First-principles data

According to MACE-MPA-0 (machine-learned potential), rhombohedral Mo2CrN3 [R-3c] has a lowest optical phonon at the zone centre (negative if imaginary) of 106.6 cm⁻¹.